Task: estimate the r²SCAN+rVV10 result for tricarbonyl(trimethylenemethane)ruthenium adsorbed on a full inhibitor layer of butylamine (bound by BuNH2 → C4H11N*; 1.7 per nm²), less one molecule per cell, on NH2/NH-terminated amorphous Si3N4 (4.3 NH2/nm², 4.3 NH/nm²) (simulation cell cross-section 1.16 nm²) (remark: not checked against measurements; one patch of a glass that a learned potential made; the slab has a lower form).
Answer: adsorption energy of the intact molecule, negative when bound -0.73 eV

Task: estimate the r²SCAN+rVV10 result for polar orthorhombic (Pca21) HfO2 with Sc on 12.5% of the cation sites and compensating vacancies on 3.12% of the O sites (ε_biax = +2%, (001) film, one Hf28Sc4O62 SQS, monodomain, axes: 1 long, 3 along P (P = 0 in fluorite)) (remark: not checked against measurements).
Answer: piezoelectric constant e33 -1.51 C/m², piezoelectric constant e31 -2.25 C/m², piezoelectric constant e32 -1.42 C/m², piezoelectric constant e15 -0.30 C/m² and piezoelectric constant e24 0.45 C/m²

Task: estimate the HSE06 on r²SCAN geometries result for an O atom (bonded to 2 In and 1 Zn; to 3 In and 1 Zn without the defect; 3.18 Å from the defect) at interstitial H (charge -1; as H on metal; nearest metals Ga at 1.6 Å, Zn at 2.1 Å, Zn at 3.0 Å, In at 3.2 Å and Zn at 3.3 Å) in amorphous multicomponent oxide with In, Ga and Zn cations in a mole ratio of 1:1:2 (remark: such values missed their lab check; a learned potential made the glass; usually not the lowest form at this charge; includes a lasting rearrangement of the glass).
Answer: ¹⁷O quadrupole coupling C_Q (eQV_zz/h) 4.09 MHz

Task: estimate the TASK result for B2 BePd (remark: not checked against measurements; the lattice has imaginary phonons at 295 K in one or more functionals).
Answer: AFS (sum of spin-up and spin-down) 40.0 Å⁻², mean Fermi velocity vF 9.38 ×10⁵ m/s and g(EF), electronic density of states per atom at the Fermi level 0.444 states/(eV atom)

Q: What does ωB97M-V//ωB97X-D3(BJ) give for the gas-phase ion-pair formation e⁻ + LaCl2(NCO) → LaCl2⁺ + NCO⁻ + e⁻ (remark: not checked against measurements)?
A: The reaction threshold energy from thermochemistry at 0 K is 7.68 eV.

Task: estimate the RPBE//rev-vdW-DF2 result for atomic O adsorbed on Rh(111) precovered with 1.3 acac per nm² (1.57 nm² cell, acac: acetylacetonate) (remark: the same calculation in rev-vdW-DF2 missed its lab check on clean surfaces).
Answer: formation energy relative to H2O(g) and H2(g) 0.64 eV

Q: What does harmonic transition-state theory on RPBE//rev-vdW-DF2 give for Al(CH3)3Cl* → Al(CH3)3* + Cl* on Al/Sc-terminated Al3Sc(111) (remark: an adsorbate has partly split; the path may rise further; only an estimate, as no saddle converged)?
A: The log10(k1/s⁻¹), forward step, T = 200 °C is 9.7, the log10(k1/s⁻¹), forward step, T = 300 °C is 10.0 and the log10(k1/s⁻¹), forward step, T = 400 °C is 10.3.

Task: estimate the r²SCAN + SOC result for InTiNi2 (space group Fm-3m) (after r2SCAN structural relaxation) (remark: the lattice has imaginary phonons at 295 K in one or more functionals).
Answer: mean Fermi velocity vF 3.25 ×10⁵ m/s

Task: estimate the harmonic transition-state theory on RPBE//rev-vdW-DF2 result for MoOCl4_ads + H_ads → MoOCl3_ads + HCl_ads on the Si termination of hexagonal MoSi2(10-11) (remark: only an estimate, as no saddle converged).
Answer: log10 of the forward rate coefficient in s⁻¹ per surface site at 200 °C, for unit coverages of the reactants -2.5, log10 of the forward rate coefficient in s⁻¹ per surface site at 300 °C, for unit coverages of the reactants 0.3, log10 of the forward rate coefficient in s⁻¹ per surface site at 400 °C, for unit coverages of the reactants 2.3 and log₁₀(k_−1/s⁻¹), reverse step, per site with θ = 1 for each reacting adsorbate, T = 300 °C 1.8

Task: estimate the r²SCAN ΔSCF on r²SCAN+rVV10 geometries result for a Ga atom (in C2H5Ga; bonded to C, and to 2 Ni of the surface) of reacted GaEt3 (split into C2H5Ga (on Ni) and 2 × C2H5 (on Si)) on bare NiSi(010), in the setting Pnma, whose b is the shortest axis (coverage 0.89 per nm²) (remark: not checked against measurements; the thin slab distorts; the surface is metastable, as it has a lower form; other products may be lower).
Answer: core-level Ga 2p3/2 binding-energy shift (relative to Ga bonded to 3 C in gaseous GaEt3, after adding the adsorbate-free surface's work function) -1.42 eV, initial-state part of the Ga 2p3/2 shift (relative to Ga bonded to 3 C in gaseous GaEt3, after adding the adsorbate-free surface's work function) 1.76 eV and final-state (screening) part of the Ga 2p3/2 shift (relative to Ga bonded to 3 C in gaseous GaEt3, after adding the adsorbate-free surface's work function) -3.18 eV

Q: What does HSE06-D3(BJ)//r²SCAN+rVV10 give for the reaction H2(g) + CH3* → H* + CH4(g) (exchange with a surface group; the molecule's H atom bonds to the surface group's C atom, and the rest of the molecule stays on the surface) at a surface Ga atom on otherwise pristine GaP(001)-2×4 in the mixed-dimer model (H* on an P next to the site, 2.36 nm² cell) (remark: not checked against measurements)?
A: The energy of adsorption before reaction, with negative values for bound states is -0.08 eV, the ΔE_rxn from the separated reactants to the separated products is -0.41 eV, the reaction energy from separated reactants to adsorbed products, before desorption is -0.56 eV and the desorption energy of the gas-phase product is 0.15 eV.

Task: estimate the r2SCAN result for the fcc Cu(111) / 6 atomic planes of Ta-terminated anti-CdI2-type Ta2N(0001) / fcc Cu(111) junction (bottom-to-top order, 13:9:13 commensurate interface supercell (surface cells per layer), max. strain 0.8%, layer-to-layer twist of close-packed rows 14°, then 14°, top and bottom electrodes aligned) (remark: an idealized interface).
Answer: interplanar separation across the lower Cu/Ta2N interface 2.22 Å, minimum Cu–N separation across the lower Cu/Ta2N interface 3.49 Å and minimum Cu–Ta separation across the lower Cu/Ta2N interface 2.48 Å

Q: What does RPBE//rev-vdW-DF2 give for Ir(CO)* → Ir* + CO* on the Ir(111) surface?
A: The Ea from the adsorbed reactant is 0.73 eV.

Q: What does r²SCAN+rVV10 give for the reaction H(surface) + 1/2 F2(g) → F(surface) + 1/2 H2(g) on H-passivated Si(110) (one H per top Si atom) in which 2.4 H/nm² have been swapped for F (1.25 nm^2 surface supercell) (remark: this method missed its lab check on metals)?
A: The mean energy change of the reaction on going from zero to this coverage is -3.84 eV.

Q: What does ωB97M-V//ωB97X-D3(BJ) give for the gas-phase dissociation SiMeF3⁺ → SiF3 + CH3⁺ (remark: not checked against measurements)?
A: The dissociation energy at 0 K is 2.47 eV.

Q: What does HSE06 give for (Mg, Ti)-codoped w-AlN with Mg on 16.7% and Ti on 16.7% of cation sites (unstressed single-domain crystal, disorder represented by a single Al32Mg8Ti8N48 quasirandom cell) (remark: not checked against measurements)?
A: The C11 is 333 GPa, the C12 is 140 GPa, the C13 is 121 GPa, the C33 is 260 GPa and the C44 is 104 GPa.

Task: estimate the r2SCAN result for Cu on Al's site in α-Al2O3 (space group R-3c) (in its lowest form at each charge) (remark: not checked against measurements).
Answer: relaxation volume ΔV_rel of the 0 charge state 2.4 Å^3

Task: estimate the r2SCAN result for C on O's site next to N on O's site in monoclinic HfO2 (space group P21/c) (charge +3, at a 3-fold site of O, C1 symmetry, atom: the defect's C, with 1 N and 2 Hf as neighbours).
Answer: on-site force constant along the stiffest axis (all other atoms fixed) 104.7 eV/Å², on-site force constant along the intermediate principal axis (all other atoms fixed) 8.70 eV/Å² and on-site force constant along the softest direction (all other atoms fixed) 4.22 eV/Å²

Task: estimate the HSE06 on r²SCAN geometries result for an In atom (neighbours O at 2.09, 2.15, 2.55 and 2.64 Å; nearest metal In at 3.14 Å; 2.6 Å from the defect) with the most spin in its sphere at an O vacancy holding one H (charge 0; as H on metal; the missing O was bonded to 1 In and 2 Zn; nearest metals Zn at 1.8 Å, Zn at 1.8 Å, In at 2.6 Å, Ga at 3.3 Å and Ga at 3.7 Å) in amorphous In-Ga-Zn oxide (In:Ga:Zn = 1:2:1) (remark: not checked against measurements; a learned potential made the glass; this method's Ga and In couplings were 30 to 70% too small in two measured radicals; the isotropic part lacks core polarization; this form is never the stable one in HSE06).
Answer: ¹¹⁵In isotropic hyperfine coupling constant 8398 MHz, smallest-magnitude principal value of the ¹¹⁵In hyperfine tensor 8321 MHz, principal value of A(¹¹⁵In) with the second-largest magnitude 8333 MHz and largest-magnitude eigenvalue of the In-115 hyperfine matrix 8541 MHz

Task: estimate the r²SCAN + defect scattering theory result for the N_{i} defect in tantalum disilicide (space group P6_222) (remark: not checked against measurements).
Answer: direction-averaged residual resistivity per atomic percent in the dilute limit 45.9 μΩ cm per at.%, residual resistivity increase per at.% of defects along [100], dilute limit 52.8 μΩ cm per at.% and specific residual resistivity along the c axis (dilute limit) 32.3 μΩ cm per at.%

Q: What does LAK on r²SCAN geometries give for an O atom (bonded to 3 Ga at 1.82 to 1.91 Å) in amorphous Ga2O3 (undefected host, quenched structure no. 3) (remark: such values missed their lab check; a learned potential made the glass)?
A: The ¹⁷O quadrupole coupling C_Q (eQV_zz/h) is 3.45 MHz.

Task: estimate the PBEsol + a wind-force scattering model result for the migration of a substitutional Nb impurity atom into a neighboring V_Cu in copper (space group Fm-3m) (jump vector (0, 0.5, 0.5) in fractional coordinates, jump length 2.53 Å) (remark: the same calculation in r2SCAN missed its lab check; may depend on the cell's size).
Answer: electron-wind coefficient K = Z*_wind ρ for current along the jump (negative for a push along the electron flow) -664 μΩ cm

Task: estimate the r2SCAN result for O vacancy with added N near the amorphous HfO2/amorphous In3GaZn2O8 interface (2.9 Å deep in a-In3GaZn2O8, measured from interface 1) (remark: one site in one model; not checked against measurements).
Answer: Eb(N) at constant q = 0 (vs. free N atom, Eb > 0 means bound) 3.68 eV

Q: What does RPBE//rev-vdW-DF2 give for the loss of one H atom from adsorbed CH3N(C)CH2CN(CH3)CH3 to the Ni(111) surface, leaving CH3N(C)CH2CN(CH2)CH3* and H*?
A: The Ea from the adsorbed reactant is 0.95 eV.